First-principles data

[PBE0-D3(BJ)] gas-phase reaction NbCl → Nb + Cl: Nb-Cl internuclear distance to the outgoing ligand in the undissociated reactant = 2.289 angstrom, Σ(Wiberg-Mayer bond orders) to the leaving ligand = 1.06, relaxed force constant of the dissociating bond = 229 N/m, q_Bader(leaving ligand) in the reactant = -0.63 e, electronic dissociation energy to frozen fragments = 436 kJ/mol